Calculated properties

LaGeI (P-3m1) | HSEsol+SOC | density of states N(E) averaged over approximately E$_{F}$ ± 0.2 eV 0.285 states/eV per atom